Calculated properties

TiSiTe in P-3m1, #164 by optB86b-vdW -> magnetic moment 0.0 μB per atom
ReB2-type manganese diboride in P6₃/mmc, #194 by revTPSS -> computed VBM–CBM gap 0.0 eV [experimental value: MnB2 (P6/mmm): band gap = 0 eV (a metal, no gap)]
VWMo in P3m1 by revTPSS -> average volume per atom 15 Å³/atom
HfSnO₄ in P2/c, #13 by HSE06 -> κ_lat (a axis, 300 K, HSE06 BTE) 17.19 W/m·K, κph,b (300 K, HSE06 BTE) 12.93 W/m·K, c-axis lattice thermal conductivity at room temperature from the Boltzmann transport equation with HSE06 18.96 W/m·K, phonon mean-free-path at a normalised accumulated thermal conductivity of 0.5 at room temperature (Peierls–Boltzmann equation, HSE06) 78.9 nm, mean lattice contribution to the thermal conductivity at room temperature with all elements monoisotopic (Boltzmann equation, HSE06) 16.55 W/m·K, 4-phonon scattering normalised by total scattering for heat-transporting modes at room temperature (phonon Boltzmann equation, HSE06 hybrid DFT) 2.7 %
MgTi₃N₄ in Cmmm, #65 by r2SCAN -> plasma frequency anisotropy ωp,mid/ωp,max along the principal axes 1, flat-surface absorptance averaged over the solar spectrum 49 %, luminous transmittance in daylight (200 nm film) 2 %, negative of the ratio of the real to the imaginary part of the permittivity at 555 nm 0.00, reflectance at 555 nm 19 %, reflectance difference between polarizations at 555 nm 5 points
T2-MgAl₂C₂ by r2SCAN -> magnetic moment 0.0 μB per atom
LaErSc₂O₆ in Pmc2₁, #26 by r2SCAN -> ε_elec from r2SCAN 4.49
As2Te2Se in P21/c by HSE06 -> computed VBM–CBM gap 1.1 eV [experimental value: As2Te2Se (amorphous): optical gap = 0.89 eV (optical absorption edge)]
MgBe₃Se₄ in I-42m, #121, temperature: 300 by r2SCAN -> lattice thermal conductivity along the most conductive direction at room temperature (BTE, r2SCAN) 27.02 W/m·K, r2SCAN-BTE orientationally averaged lattice thermal conductivity at room temperature in the isotopically pure limit 30.97 W/m·K, r2SCAN BTE 4ph share of heat-carrying phonon scattering at room temperature 6.1 %, Λ at κ_cum/κL = 0.5 (r2SCAN phonon BTE, 300 K) 133.5 nm, r2SCAN-BTE κl ∥ a at room temperature 27.02 W/m·K, b-axis lattice thermal conductivity at room temperature from the Boltzmann transport equation with r2SCAN 27.02 W/m·K
WMo₃As₈Te₈ in P3m1, #156 by vdW-DF3-opt2 -> theoretical density 6.84 g cm⁻³, E_compound − E_competing phases 27 meV atom⁻¹
Cs₂GaSb₂ in Pnma, #62 by a photodiode's simulation (drift-diffusion, with HSE06's gap and AMSET on r2SCAN's bands) -> photodiode f_3dB 0.81 GHz, bandwidth-efficiency product 0.81 GHz, saturation photocurrent density 39.5 A/cm², QE at 670 nm 100 %
RuBe₃AlB in R3m, #160 by r2SCAN+rVV10 -> magnetic moment 0.0 μB per atom
La2MnHfO6 in P21/c, temperature: 300 by HSE06 (remark: without scattering by spins) -> highest principal lattice thermal conductivity at room temperature from the Peierls–Boltzmann equation with the HSE06 hybrid functional 2.98 W/m·K, mean lattice contribution to the thermal conductivity at room temperature with all elements monoisotopic (Boltzmann equation, HSE06) 2.69 W/m·K, κ_lat (a axis, 300 K, HSE06 BTE) 2.96 W/m·K, κph,b (300 K, HSE06 BTE) 2.57 W/m·K, c-axis lattice thermal conductivity at room temperature from the Boltzmann transport equation with HSE06 2.54 W/m·K
Tb₁₁CdAuGe₈Si₃O₄₂ in P-3m1, #164 by r2SCAN -> formation energy -2.8 eV per atom
Cu₂Pt₄SiB₂S₁₀ in P222₁, #17 by HSE06 -> computed lowest direct bandgap 1.73 eV
Ti₂V₂AlC₃ in P6₃/mmc, #194, (10-10) surface plane by r2SCAN -> surface formation energy 2.2 J m⁻²
ordered Mg₀.₁₂₅Zn₀.₈₇₅O in P3m1, #156 by HSE06 -> highest principal lattice thermal conductivity at room temperature from the Peierls–Boltzmann equation with the HSE06 hybrid functional 37.25 W/m·K
MgZr2Te3 in R-3m by r2SCAN -> bulk modulus 76 GPa
ordered Mg₀.₅Cd₀.₅S in Pmn2₁, #31, temperature: 300 by Boltzmann equation in PET-MAD, on a structure that the potential relaxed and DFT didn't -> κC/(κP + κC) at room temperature (phonon BTE, ML potential) 3.04 %, Γ_4ph/Γ_total of heat-carrying modes (300 K, BTE, ML potential) 15.2 %, κ-weighted median phonon MFP (MLIP, BTE, 300 K) 36.3 nm, phonon thermal conductivity along a at room temperature from the BTE with MLIP force constants 8.87 W/m·K, BTE-calculated LTC along the b axis at room temperature using a machine-learning force field (MLFF) 3.43 W/m·K, c-axis κ_lat at room temperature from Boltzmann transport with a machine-learned force field 8.15 W/m·K
Hg₂Se₅ in C2, #5, temperature: 300 by r2SCAN+rVV10 -> lattice thermal conductivity along the most conductive direction at room temperature (BTE, r2SCAN) 0.79 W/m·K, r2SCAN-BTE orientationally averaged lattice thermal conductivity at room temperature in the isotopically pure limit 0.68 W/m·K, r2SCAN BTE 4ph share of heat-carrying phonon scattering at room temperature 12.4 %, Λ at κ_cum/κL = 0.5 (r2SCAN phonon BTE, 300 K) 17.5 nm, r2SCAN-BTE κl ∥ a at room temperature 0.62 W/m·K, b-axis lattice thermal conductivity at room temperature from the Boltzmann transport equation with r2SCAN 0.62 W/m·K
Cs₂CdTiMo₄O₁₆ in P-1, #2, (10-1) surface plane by r2SCAN (remark: perhaps lowered by a distortion) -> surface formation energy 0.3 J m⁻²
GaHf₄Ge₃Te₄ in P-42m, #111 by r2SCAN -> computed VBM–CBM gap 0.0 eV
NOF (nitrosyl fluoride) in P2₁2₁2₁, #19, element: O by the Bethe-Salpeter equation for an X-ray absorption spectrum (on r2SCAN's bands) -> Bethe–Salpeter O 1s photoabsorption cross section at the lowest-energy peak 4.99 Mb
Zn₂Sn₃O₈ in C2/m, #12 by r2SCAN -> r2SCAN-BTE κl ∥ a at room temperature 11.93 W/m·K, b-axis lattice thermal conductivity at room temperature from the Boltzmann transport equation with r2SCAN 21.58 W/m·K, κL along c at room temperature (r2SCAN-BTE) 24.00 W/m·K, Λ at κ_cum/κL = 0.5 (r2SCAN phonon BTE, 300 K) 163.1 nm, r2SCAN-BTE orientationally averaged lattice thermal conductivity at room temperature in the isotopically pure limit 19.14 W/m·K, r2SCAN BTE 4ph share of heat-carrying phonon scattering at room temperature 5.2 %